First-principles data

Calculations on Ga2AlLi3S3Se3 [Cm, #8] (in the unit cell of In3AlGa2S3Se3) with r2SCAN+D3(BJ) yield a mean distance to the nearest neighbour of 2.347 Å and a mean distance from the Li site to its 4 nearest neighbours of 2.704 Å. With vdW-DF-cx, we obtain for TiSnSr2O6 [P4/mmm, #123] (remark: doubtful: it includes the strain energy of another functional's geometry) a formation energy of -3.0 eV/atom. With r2SCAN, we obtain for Laves phase Bi2K (+3.6% (001) biaxial strain) (remark: doubtful: the k-mesh, or the interpolation on it, may be too coarse) a density of 6.845 g/cm³, a mean distance to the nearest neighbour of 3.512 Å, a shortest distance from K to its first shell of neighbours of 3.826 Å, a longest distance from K to its first shell of neighbours of 4.167 Å and a strain normal to the (001) plane of -4.853 %. With r2SCAN+rVV10, we obtain for Cu3Au-type MnPt3 (ferromagnetic order) a density of states within about 0.4 eV of the Fermi level of 0.672 states/eV per atom, a spin polarisation near the Fermi level of 17.37 % and a largest spin moment on one atom of 4.031 μB. Experimentally, MnPt3 (Cu3Au type, Pm-3m) has an ordered moment of 3.64 μB (for Mn). With RPBE, we obtain for CdZn2S3 [P3m1] (-3.6% uniaxial strain along [1-100], other dimensions held) a calculated band gap of 1.6 eV. Calculations on CoSc6Te2 [P-62m, #189] with r2SCAN yield a density of states within about 0.2 eV of the Fermi level of 1.122 states/eV per atom. With LDA, we obtain for Ge [Ia-3] (at 8 GPa) a density of states within about 0.2 eV of the Fermi level of 0.199 states/eV per atom. With LDA, we obtain for SnZrPb2O6 [Pmm2, #25] a volume of 14 Å³/atom. Calculations on Nb2P5 [Pnma, #62] (-1% (001) biaxial strain) with PBE yield a longest distance from Nb to its first shell of neighbours of 2.980 Å and a strain normal to the (001) plane of 0.512 %. Calculations on Ag2InSn [P-6m2] (-0.75% uniaxial strain along [0001]) with PBEsol yield a density of states within about 0.2 eV of the Fermi level of 0.394 states/eV per atom. With PBE0@PBE, we obtain for berlinite (aluminum orthophosphate) [P3121, #152] (+3% uniaxial strain parallel to [11-20]) a calculated band gap of 8.3 eV. When unstrained AlPO4 (phase not stated) is measured, the optical gap is 8.1 eV. With PBEsol, we obtain for GePb3C3Sn [Pm, #6] (-1% (100) biaxial strain) a volume of 20 Å³/atom.